DFT results

Within transition-state theory on RPBE//r²SCAN+rVV10, the reaction O-W(NtBu)2(NMe2)* + H2S → O-W(NtBu)2(SH)* + HNMe2 (co-reactant's ligand exchange; following O-H* + W(NtBu)2(NMe2)2 → O-W(NtBu)2(NMe2)* + HNMe2; the grafted W is bonded to one O of the surface) on hydroxylated α-cristobalite SiO₂(101) (single silanols, 4.9 OH/nm²) (1.63 nm² supercell) (remark: r2SCAN+rVV10 missed its lab check on barriers; a lower path may exist) is found to have a log10 of the rate of crossing the barrier in s⁻¹ (from the gas at 1 Torr, per free site, 100 °C) of -14.4, a log10 of the rate of crossing the barrier in s⁻¹ (from the gas at 1 Torr, per free site, 200 °C) of -10.8, a log10 of the rate of crossing the barrier in s⁻¹ (from the gas at 1 Torr, per free site, 300 °C) of -8.4 and a log10 of the rate of crossing the barrier in s⁻¹ (from the gas at 1 Torr, per free site, 400 °C) of -6.8. Within transition-state theory on rev-vdW-DF2//r²SCAN+rVV10, the etch step (*Si)(*SiH)2Si• + SF4(g) → (*Si)(*SiH)2SiF + SF3(g) (the dangling bond taking F from SF4) on Si(110), with one H on each top Si atom (1.25 nm² cell) (remark: r2SCAN+rVV10 missed its lab check on barriers; semilocal DFT tends to lower or remove radicals' barriers) is found to have a log10 of the rate of crossing the barrier in s⁻¹ (from the gas at 1 Torr, per free site, 25 °C) of 3.9, a log10 of the rate of crossing the barrier in s⁻¹ (from the gas at 1 Torr, per free site, 250 °C) of 3.0, a log10 of the rate of crossing the barrier in s⁻¹ (from the gas at 1 Torr, per free site, 600 °C) of 2.8, a log10 of the rate constant of crossing the barrier in s⁻¹ (from the adsorbed state, 25 °C) of 8.3, a log10 of the rate constant of crossing the barrier in s⁻¹ (from the adsorbed state, 250 °C) of 10.3 and a log10 of the rate constant of crossing the barrier in s⁻¹ (from the adsorbed state, 600 °C) of 11.4. The etch step (*Ge)GeHCl2 + HCl(g) → *GeH + GeHCl3(g) (HCl breaking the last Ge-Ge back bond) on Ge(111), with one H on each top Ge atom (1.25 nm² cell) was studied in transition-state theory on rev-vdW-DF2//r²SCAN+rVV10 (remark: r2SCAN+rVV10 missed its lab check on barriers; a lower path may exist), where its log10 of the rate of crossing the barrier in s⁻¹ (from the gas at 1 Torr, per free site, 25 °C) equals -23.1, its log10 of the rate of crossing the barrier in s⁻¹ (from the gas at 1 Torr, per free site, 250 °C) equals -11.9, its log10 of the rate of crossing the barrier in s⁻¹ (from the gas at 1 Torr, per free site, 600 °C) equals -5.9, its log10 of the rate constant of crossing the barrier in s⁻¹ (from the adsorbed state, 25 °C) equals -18.3 and its log10 of the rate constant of crossing the barrier in s⁻¹ (from the adsorbed state, 250 °C) equals -5.8.